At the r2SCAN+rVV10 level, monoclinic La3SbTe3 in Cc, no. 9 shows a mean atomic volume of 32 Å^3/atom.

According to r2SCAN, tetragonal Rb3PdH3 in P4/mmm, no. 123 has a mean atomic volume of 25 Å^3/atom.